Simulation summary

With r2SCAN, we obtain for Sc2TiB6 (P6/mmm) a ρ of 3.916 g/cm3, an average nearest-neighbour interatomic distance of 2.004 angstrom, a lattice parameter along the a axis of 5.381 angstrom, a c lattice constant of 3.427 angstrom and a mean Ti-site bond distance (CN = 12) of 2.461 angstrom. Calculations on tetragonal Ga₂Te₅ (No. 87) ([100] axis strained by +2.25%, remaining dimensions unchanged) with LDA yield an E(ε) − E(0) of 2.388 meV/atom and a uniaxial stress (tension positive) of 1.091 GPa. With HSE06, we obtain for trigonal ordered Ga₀.₆₂₅Al₀.₃₇₅P (No. 156) (same cell size and shape as Ga₅Al₃As₈) a theoretical band gap of 2.00 eV. Calculations on orthorhombic BaSrZn₃O₅ (No. 38) with PBEsol yield an atomic volume of 14.5 A^3/atom. With HSE06, we obtain for Sc4NiCu3 (P4/mmm) a theoretical band gap of 0.00 eV. Calculations on Cd2Hg2Zn3Te7 (R3m) with HSE06 yield a lowest optical-branch frequency at the BZ center (negative for an imaginary mode) of 16.44 cm^-1. With SCAN, we obtain for tetragonal Sr₂PtAu (No. 123) an E_form of -0.88 eV per atom. With PBEsol, we obtain for CaNbO3 (Imma) an E_form of -2.88 eV per atom.